First-principles data

Crystal	Symmetry	Theory	Result
Zr2Zn2Sn	Cmmm	r2SCAN	colour CIELAB (L*) 76; colour CIELAB (a*) 3; colour CIELAB (b*) 1; colour CIELAB (C*) 3
Nb₃SI₆Br	No. 156	r²SCAN+rVV10	mean electron effective mass 1.40 m_e
HgNiGe₂O₆	No. 15	r²SCAN+U	net magnetic moment 0.00 μB/atom
MgB₂C₂	No. 58	r2SCAN	elastic constant (C44) 66.8 GPa; elastic constant (C55) 256 GPa; elastic constant (C66) 54.6 GPa
CsBaInF₆	No. 74	r2SCAN	energy above hull 55 meV/atom; cohesive energy 4.48 eV/atom; density 4.48 g/cm³
Na₂ZnMnO₄	No. 10	r²SCAN+U	nearest neighbours (Mn–O) 1.92 Å; nearest neighbours (Zn–O) 2.07 Å; nearest neighbours (Na–O) 2.27 Å
Zr₄SnSi	No. 124	r2SCAN	formation energy -0.65 eV/atom
WRhIr	No. 11	r2SCAN	mean Bader basin volume (W) 13.2 Å³; mean Bader basin volume (Rh) 14.1 Å³; mean Bader basin volume (Ir) 16.1 Å³
CaC₂	No. 12	r2SCAN	electrons per atom (filled shells, C 2p) 3.3; band centre from the valence band top (filled shells, C 2p) -2.08 eV
VFePd₄	No. 123	r2SCAN	mean Bader basin volume (V) 10.3 Å³; mean Bader basin volume (Fe) 10.7 Å³; mean Bader basin volume (Pd) 16.3 Å³
V₃Cr₂Ga₃	No. 44	r2SCAN	plasma frequency 1.77 eV; rms Fermi velocity 1.96 ×10⁵ m/s; resistivity times mean free path 34.9 ×10⁻¹⁶ Ω m²; lowest plasma frequency 0.52 eV; highest plasma frequency 2.68 eV; resistivity times mean free path along best axis 16.1 ×10⁻¹⁶ Ω m²
K2Ni2(SO4)3	P213	r²SCAN+U	electrons per atom (filled shells, K 3p) 6.0; band centre from the valence band top (filled shells, K 3p) -11.29 eV; electrons per atom (filled shells, Ni 3d) 8.2; band centre from the valence band top (filled shells, Ni 3d) -2.35 eV; electrons per atom (filled shells, S 3p) 1.2; band centre from the valence band top (filled shells, S 3p) -6.25 eV